First-principles data

compound & symmetry & system & theory & result \\
\hline
clean α-Al$_{2}$O$_{3}$(0001) & - & surface Al atom (bonded to 3 O, and to N of the adsorbate; 0.3 Å above the adsorbate-free surface's top heavy atom) beside intact adsorbed HNEt2, adsorbed at a surface density of 0.73 × 10¹⁴ per cm² & r2SCAN on r2SCAN+rVV10 geometries & Bader atomic charge q(Al) in the electronic ground state 2.46 e; final-state Bader charge of Al, including the core-hole charge 2.94 e \\
wurtzite AlN & P63mc & Hf on Al's site next to Si on Al's site, charge 0 & DFT (r2SCAN) & Bader charge of one Al atom 5.2 Å from the defect center 2.40 e \\